Calculated properties

crystal & space group & theory & ΔHf [eV atom⁻¹] \\
\hline
LiFeP2O7 & C2, monoclinic & r2SCAN+U & -2.38 \\
Au2Al3Si5 & P21/m, monoclinic & DFT-r2SCAN & -0.16 \\